Computed values

At the r2SCAN+U level, CuAm2(SO4)2(TeO3)2 (space group P-1) shows a heat of formation of -1.92 eV atom⁻¹.
According to r2SCAN+rVV10, BeGeSb2 (space group I-42d) has a calculated direct band gap of 0.57 eV and a calculated band gap in the presence of spin-orbit coupling of 0.00 eV.